Computed values

With VASP (PBE, rigid bands), we obtain for CN|Si1Ge2Si1|H at +0.5% strain with 18×10¹² electrons per cm² a gate voltage of -1.51 V and a capacitance-equivalent thickness of 1.80 nm.

With DFT (r2SCAN), we obtain for CH3|Ge4|H with 11.5×10¹² holes per cm² a gate voltage of -0.0299 V and a capacitance-equivalent thickness of 1.74 nm.